| Crystal | Space group | Method | Calculated minimum direct band gap [eV] |
|---|---|---|---|
| Al3 As4 In5 Sb4 | R3m | HSE | 0.162 |